Calculated properties

According to optB86b-vdW on r2SCAN geometries, Rh on Ru's site in RuTi in Pm-3m (remark: not checked against measurements) has a Rh impurity formation energy, referenced to bulk Rh and bulk Ru of -0.06 eV.
According to r2SCAN+rVV10, the reaction CH3* + H* → CH4(g) (recombinative desorption) at two bonded surface atoms (B-CH3 and N-H) on GaN (10-10) surface, otherwise clean (1.32 nm² cell) (remark: not checked against measurements) has an E_rxn to fully separated products of 0.53 eV, a pre-desorption reaction energy (to adsorbed products) of 0.25 eV and a desorption energy of the volatile product of 0.28 eV.
At the r2SCAN+rVV10 on rev-vdW-DF2 geometries level, an ordered monolayer of the silanetriol C12H28O3Si (O-H* + R-Si(OH)3 → O-Si(OH)2R* + H2O, R = dodecyl) on Si(111), with one OH on each top Si atom (remark: not checked against measurements; the silanes aren't cross-linked; a small difference, which magnifies errors) shows an incremental reaction energy per added molecule (3.13 → 3.91 nm⁻², negative if exothermic) of -1.4 eV.
At the rev-vdW-DF2 level, the band of the bend of SH bonded to Ge (the lower in wavenumber of 2 such; one mode per cell) at the reacting site before the step S-H* + SiMe3(NMe2) → S-SiMe3* + HNMe2 on Ge(100)-(2×1):H,SH (one of each per dimer, SH at the same end of every dimer in a row) (1.3 nm² cell) (remark: not checked against measurements) shows an IR band intensity per simulation cell (electric field along the surface normal) of 0.1 km/mol.
At the PBEsol on HSE06 geometries level, the complex formed by an interstitial O atom and Si-site Mg (O_i–Mg_Si) in 4H-silicon carbide (4H polytype, charge -1, spin 1/2, on the quasi-cubic site of Si, about Cs symmetry, nucleus: C with 4 Si at 1.86 to 1.90 Å, 2.83 Å from the atom with the most spin, mean of 2 alike) shows a carbon-13 contact hyperfine coupling of 18.8 MHz, a dipolar ¹³C hyperfine coupling constant T (A∥ = a_iso + 2T) of 4.18 MHz and an integrated spin magnetization in the atom's Voronoi volume of 0.040 electrons.
According to LAK on r2SCAN geometries, a Ga atom (bonded to 5 O at 1.86 to 2.02 Å) (the 3rd highest in coupling of 3 such) in amorphous In-Ga-O with In:Ga = 1:5 (defect-free, quenched sample 7) (remark: such values missed their lab check; a learned potential made the glass) has a ⁷¹Ga QCC (C_Q) of -15.8 MHz.
According to HISS, near-interface trivalent silicon (two Si back bonds, one O back bond), SiO2 on Si(001) (1.2 Å into the Si from interface 1, total charge 0, reaction: Si-Cl + H2O → Si-OH + HCl) (remark: one path at one site in one model; an end point may not be fully relaxed; not checked against measurements) has a forward activation energy of 1.22 eV, a barrier height for the reverse reaction of 0.09 eV and a reaction energy of 1.13 eV.
At the rev-vdW-DF2 level, the band of the bend of IrH bonded to 9 Ir (the higher in wavenumber of 2 such; one mode per cell) at the reacting site before the step Br* + H* → HBr (earlier: HBr dissociates at a bond to H) on clean Ir(111) (1.0 nm² cell) (remark: not checked against measurements) shows an IR band intensity per simulation cell (electric field along the surface normal) of 0.2 km/mol.
According to ωB97M-V/C-PCM//B3LYP-D4, the aqueous cleavage of the Hf-O bond of Hf(OH)3-OZr(OH)3 (a cluster model of doped or mixed HfO2) by H3PO4 (3 further explicit waters, etchant at 1 mol/L, a path on which the metal first binds the new group) (remark: this method missed its lab check; the metal has fewer neighbors than in many solids, so may react far more easily than its film; the metal may hold too few waters; ωB97M-V's barriers on metals are below measured ones; forms with a further bridge, which can be much lower, were left out) has a Gibbs free energy of activation ΔG‡ at 25 °C for the greatest climb from the reactants or any previously reached minimum (whether or not on the path) of 75.7 kJ mol⁻¹ and a log10 of the per-bond transition state theory rate in s⁻¹ at 25 °C in 1 M etchant of -0.5.
At the HSE06 ΔSCF level, a Si atom (bonded to 3 O at 1.58 Å and 1 H at 1.61 Å; bonded to the added H; 5.1 Å into the amorphous SiO2 from the interface) at an O vacancy with added H (charge +1; 5.7 Å into the amorphous SiO2 from the interface) in a stack of bilayer model 2 of a-SiO2 on top of a-InGaZnO4 (remark: atoms' shifts narrowly missed their lab check; one small model of the interface; the frozen core made Si's shifts 12% too large in test molecules) shows a Si 2p chemical shift relative to the same atom in the absence of the defect of 1.49 eV.
According to ωB97M-V//ωB97X-D3(BJ), gaseous NbF5(NCMe) (name: (acetonitrile)pentafluoroniobium) (remark: not checked against measurements; probably too low, as the hole spreads too widely) has an ionisation energy (vertical) of 13.46 eV.
At the PBEsol level, the band of the Si-O stretch of OH bonded to Si (mixed with the motion of the slab's own bonds; 3 modes per cell) at the reacting site after the step Mo(CO)6 → Mo(CO)5* + CO on α-cristobalite SiO2(101) with 4.9 single silanols per nm² (1.6 nm² cell) (remark: the product may have lower forms) shows an average length of the stretching bonds of 1.631 angstrom.
At the r2SCAN level, an In atom (neighbours O at 2.09, 2.10, 2.12, 2.17 and 2.25 Å; nearest metal Ga at 3.03 Å; 2.55 Å from the defect) at an O vacancy (charge +2; the missing O was bonded to 3 In; nearest metals In at 2.3 Å, In at 2.6 Å, Ga at 2.9 Å, In at 3.3 Å and Ga at 3.4 Å) in amorphous In-Ga oxide (In:Ga = 2:1) (remark: such values missed their lab check, which had only other elements; a learned potential made the glass) shows a QCC C_Q for In-115 of 216 MHz and an electric-field-gradient (EFG) asymmetry η of 0.56.
According to TASK on r2SCAN geometries, GaSb (F-43m) with Sn on 6.25% of the Ga sites (1.1×10²¹ cm⁻³) (periodic array of neutral dopants, at the undoped r2SCAN+rVV10 lattice, no spin-orbit coupling) (remark: not checked against measurements) has a doped-to-undoped band velocity ratio at the Fermi surface, corrected for supercell band folding of 1.01, a Bloch spectral weight of the unfolded band at the Fermi level EF of 71 %, a Sn character of the band at the Fermi surface of 11 % and a site-projected band weight at the Fermi surface (replaced atom, before doping) of 2.9 %.
At the r2SCAN level, an isolated [110] wire in vacuum, 1.21 nm in diameter, of OsAl in #221 (36 atoms per repeat, as Al18Os18) (remark: magnetic here, unlike the bulk, perhaps spuriously; functionals differ widely on its moments) shows a DOS at EF of 0.476 states/(eV atom).
At the PBEsol ΔSCF on HSE06 geometries level, an O atom (bonded to 3 Zn at 1.94 to 2.08 Å and 1 In at 2.21 Å; 4.9 Å from the defect's centre; 3.3 Å into the amorphous InGaZn4O7 from the interface) at an O vacancy with added N (charge +2; spin moment 1 μB; 0.6 Å into the amorphous HfO2 from the interface) in a stack of bilayer of a-HfO2 on top of a-InGaZn4O7 (remark: atoms' shifts narrowly missed their lab check; one small model of the interface; includes a wider rearrangement of the stack) shows an initial-state component of the O 1s binding-energy shift, referenced to the average peak position inside the pristine a-InGaZn4O7 of 0.49 eV and an O 1s final-state shift, referenced to the mean peak position in the interior of the pristine amorphous InGaZn4O7 of -0.19 eV.
At the r2SCAN level, Sn substitution for Ni at the coincidence-lattice interface between NiAl(110) and O-terminated α-quartz SiO2(0001) (one solute atom per 1.74 nm², matched at 15:8 surface cells, rotated by 30°, SiO2 strained by 2.9% and 0.8%) (remark: not checked against measurements; an idealized interface, with no sites tried inside the SiO2; the partner has distorted) shows a solute binding energy at the most stable site relative to a substitutional site in bulk NiAl, negative if bound of -4.43 eV.
At the G0W0@ωB97X-D3(BJ)//ωB97X-D3(BJ) level, gaseous Cr(CO)4(N2) (name: tetracarbonyl(dinitrogen)chromium) (remark: not checked against measurements) shows a binding energy of the occupied level numbered 7 from the HOMO, degenerate sets counted once of 16.0 eV, a binding energy of the occupied level numbered 8 from the HOMO, degenerate sets counted once of 16.5 eV, a binding energy of the occupied level numbered 9 from the HOMO, degenerate sets counted once of 17.1 eV, a binding energy of the occupied level numbered 10 from the HOMO, degenerate sets counted once of 18.4 eV, a binding energy of the occupied level numbered 11 from the HOMO, degenerate sets counted once of 19.0 eV and a binding energy of the occupied level numbered 12 from the HOMO, degenerate sets counted once of 20.2 eV.
According to r2SCAN on r2SCAN+rVV10 geometries, one Kr atom in non-crystalline SiCN hydrogenated to 21 at.% H (cell formula Si46N32C26H28) (at one cell's bottleneck, in a ring of 10 Si, 7 C and 3 N atoms, centred 1.73 Å from the nearest atom of the undisturbed glass, closest contact Kr to H 2.34 Å) (remark: not checked against measurements; the glass is a bond-switching model; counted from a lower form of the glass) has a migration barrier from the lowest-energy site to the highest saddle point on the most favorable path through the glass of 1.40 eV.
At the ωB97M-V/SMD//B3LYP-D4 level, the Si etch reaction in which HF2⁻(aq) accompanied by NH4⁺(aq) cleaves the Si-Si bond of the model cluster SiH2(OH)-SiH3 (3 further explicit waters, etchant at 1 mol/L, its parts already together, associative path) (remark: this method missed its lab check) shows a ΔE_elec of the reactant complex vs. separated reactants of -27.9 kJ mol⁻¹, a relative electronic energy of the first intermediate (adduct, separated reactants = 0) of -43.5 kJ mol⁻¹, an Eel(TS2, Si–F forming) − Eel(separated reactants) of -4.2 kJ mol⁻¹, an electronic energy change on forming the second intermediate (an adduct) from the isolated reactants of -21.1 kJ mol⁻¹, an electronic energy of the third transition state relative to the separated reactants (Si-Si breaks) of 4.3 kJ/mol and an electronic energy of the third intermediate relative to the separated reactants, with the bond broken and a new group on the center of -14.1 kJ mol⁻¹.
At the transition-state theory with Eckart tunneling on ωB97M-V//ωB97X-D3(BJ) level, the gas-phase reaction MoCp2 + Si(NH2)(OSiH3)3 → MoH(NHSi(OSiH3)3)Cp2 (second reactant: a molecular model of an amino group on oxide; surface modeled: silicon oxynitride) (remark: not checked against measurements; needs a change of spin, so may be far slower; another path, which needs no crossing of spins, may set the rate) shows a log₁₀ reaction probability per collision (100 °C, singlet surface, high-pressure limit) of -14.3, a log₁₀ reaction probability per collision (200 °C, singlet surface, high-pressure limit) of -13.2, a log₁₀ reaction probability per collision (300 °C, singlet surface, high-pressure limit) of -12.3 and a log₁₀ reaction probability per collision (400 °C, singlet surface, high-pressure limit) of -11.7.
According to optB88-vdW//rev-vdW-DF2, the reaction Ru(C2H5)Cp(CO)2* → Ru(C2H5)Cp(CO)* + CO* on Ru(0001) precovered with 5.0 O per nm² (1.59 nm² cell) (remark: the same calculation in rev-vdW-DF2 missed its lab check on clean surfaces' barriers) has a forward activation barrier from the adsorbed reactant of 0.06 eV, an Ea,app (from the gas-phase reactant) of -2.09 eV and a change in transition-state energy from the clean surface, with both energies relative to the gas of 0.50 eV.
According to r2SCAN+rVV10//rev-vdW-DF2, on-surface decomposition Al(CH3CH(CH2)CH3)* → Al* + CH3CH(CH2)CH3* over Al/Ru-terminated RuAl(110) (remark: the same calculation in rev-vdW-DF2 missed its lab check; the slab's lower magnetic state isn't used) has a forward activation barrier from the adsorbed reactant of 0.93 eV.
According to optB86b-vdW on r2SCAN geometries, Zn on W's site in W in Pm-3n (the lowest of the inequivalent sites) (remark: not checked against measurements) has a heat of solution of Zn from bulk zinc of 1.02 eV.
At the r2SCAN molecular dynamics level, the recoil ejection of GeH from the surface of Si0.5Ge0.5(100)-(2×1), with one H on each dimer atom (kick along the outward normal to the group GeH as a whole, which has 3 Ge-Si bonds to the surface and whose Ge lies 1.49 Å below the highest atom, 1.22 nm² cell at 0 K, one trajectory after a recoil of 9.832 eV) shows a sphere-integrated magnetic moment on the GeH fragment after 113.13 fs of 0.11 μ_B, a sphere-integrated magnetic moment on the GeH fragment after 141.83 fs of 0.24 μ_B and a sphere-integrated magnetic moment on the GeH fragment after 176.63 fs of 0.28 μ_B.
At the transition-state theory on HSE06-D3(BJ)//r2SCAN+rVV10 level, the reaction O-Ti(OEt)3* + H2O → O-Ti(OH)(OEt)2* + EtOH (co-reactant's ligand exchange; following O-H* + Ti(OEt)4 → O-Ti(OEt)3* + EtOH; the grafted Ti is bonded to one O and one OH of the surface) on anatase TiO2(001) with a terminal hydroxyl coverage of 4.7 OH/nm² (1.28 nm² cell) (remark: r2SCAN+rVV10 missed its lab check on barriers; the products lie above the transition state) shows a log10[k(300 °C)/s⁻¹], starting from the adsorbed state of 8.4 and a log10[k(400 °C)/s⁻¹], starting from the adsorbed state of 9.2.
According to HSE06, an interstitial Ni atom (Ni_i) in Al7BN8 in #8 (an ordered alloy) (remark: a lower state may be missing; less sure for a partly filled d or f shell; the host's gap may be too narrow; this method missed its lab check) has a (+/2+) defect level above the top of the valence band of 0.40 eV, a (+/2+) defect level below the bottom of the conduction band of 4.64 eV, a (0/+) defect level above the top of the valence band of 2.32 eV and a (0/+) defect level below the bottom of the conduction band of 2.72 eV.
At the r2SCAN+rVV10 level, the reaction Hf-O + HCl → Hf-Cl + H-O of one molecule with one Hf-O bond in vitreous Hf2Si2O5N2 (at one 2.33 Å bond picked as typical, with the attacked Hf bonded to 5 O and 3 N, and the leaving O to 1 Si and 2 Hf at angles of 92° and 100° to the bond) (remark: a learned potential made the glass; other bonds change too; the molecule falls apart with no barrier; includes a lasting rearrangement of the glass) shows a ZPE(products) − ZPE(free reactant molecule) − ZPE(empty glass) of 0.16 eV.
At the r2SCAN+rVV10 level, a supported Nb_3 cluster on hydroxylated α-Al2O3(0001) at a bridging-OH density of 15.3 nm⁻² (lowest form found, unreacted with the surface) (remark: this method missed its lab check; may include a change of the surface itself; rests on an intact structure that is metastable against reacting with the surface) shows an average adatom–adatom binding energy per atom of the cluster, isolated-adatom reference (positive = attractive) of 1.75 eV, a dissociation energy for loss of one atom as an isolated adatom of 2.57 eV, an E_f/atom, referenced to the bulk metal of 3.54 eV and an Eb/n relative to isolated gas-phase atoms (positive = bound) of 3.22 eV.
According to rev-vdW-DF2, HCOOH(ads) → HCO(ads) + OH(ads) on EtCp-precovered Rh(111) (1.9 (EtCp) per nm²) (1.57 nm² cell) (remark: this method missed its lab check on clean surfaces' barriers) has a forward activation barrier from the adsorbed reactant of 0.38 eV and an activation barrier for the back reaction starting from separately adsorbed products of 0.61 eV.
At the harmonic transition-state theory on rev-vdW-DF2 level, the reaction Mo((CH3)3CNH2)((CH3)3CN)(NH)* → Mo((CH3)3CN)(NH)* + (CH3)3CNH2* on Mo/N-terminated β-Mo2N(001) (remark: this method missed its lab check on barriers; the program warned about an electronic state) shows a log10 of the reverse rate constant in s⁻¹ at 300 °C, per site at unit coverages of 3.7.
At the rev-vdW-DF2 on r2SCAN+rVV10 geometries level, the reaction P-O + CH3OH → P-OCH3 + H-O of one molecule with one P-O bond in BPSG with an atomic ratio B:P:Si = 3:2:14 (modeled as Si28B6P4O75) (at one 1.57 Å bond picked as typical, with the attacked P bonded to 4 O, and the leaving O to 1 P and 1 Si at an angle of 123° to the bond) (remark: the same calculation in r2SCAN+rVV10 missed its lab check on reaction energies; the glass is a bond-switching model) shows a product-state energy with the free molecule plus empty glass as the zero of energy (negative = more stable) of 0.02 eV.